First-principles data

According to r2SCAN+rVV10, the (0001) facet of β-KBiSe2 (top layer a half-occupied layer of K, then Se) has a surface energy per unit area of 0.58 J/m^2.
According to DFT-r2SCAN, the (100) facet of cubic Co2MnSn (Fm-3m) (top layer a half-occupied layer of Co, then MnSn) has a work function φ of 4.00 eV.
At the DFT-r2SCAN level, the (001) facet of monoclinic K2NaCo(CN)6 (P2_1/c) (top layer N, then K and C, from the bulk band edges) shows an ionization potential (IP) of 7.06 eV.
According to DFT-HSE06, a W-on-Zr antisite in orthorhombic Zr2WO4(PO4)2 has a (+1/+2) CTL above the VBM of 2.40 eV, a (+1/+2) CTL below the CBM of 2.87 eV, a (0/+1) CTL above the VBM of 3.43 eV, a donor ionization energy (0/+1) of 1.84 eV, an acceptor ionization energy (-1/0) of 4.45 eV and a (-1/0) CTL below the CBM of 0.82 eV.
At the DFT-r2SCAN level, the (110) facet of cubic HfNiCuIn (F-43m) (top layer HfNiCuIn, then HfNiCuIn) shows a direction-averaged surface stress (tensile positive) of 2.2 N/m.
At the r2SCAN with HSE06 band edges level, a Li-on-Sr substitution in triclinic SrWON2 (P1) (Wyckoff 1a, (x, y, z) = (0.74, 0.77, 0.75), μi fixed by the compound's decomposition products) shows a formation energy (charge 0, Fermi level at VBM) of 3.60 eV and a formation energy (charge -1, Fermi level at VBM) of 3.60 eV.
According to r2SCAN+rVV10 with HSE06 band edges, a N-on-S substitution in bismuthinite (Bi2S3) (growth environment most conducive to this defect, lattice site 4c (0.21, 0.25, 0.31)) has a formation energy (charge +3, Fermi level at VBM) of 0.70 eV, a formation energy (charge +2, Fermi level at VBM) of 1.45 eV, a formation energy (charge +1, Fermi level at VBM) of 2.22 eV, a formation energy (charge 0, Fermi level at VBM) of 3.39 eV and a formation energy (charge -1, Fermi level at VBM) of 3.89 eV.
At the DFT-r2SCAN level, a neutral vacant C site in rhombohedral Zr5Ga2C3 (R-3m) (Wyckoff 6c, x = 0, y = 0, z = 0.36, carbon-rich) shows a formation energy before relaxation of 3.22 eV and a change in net magnetisation of 0.0 μB.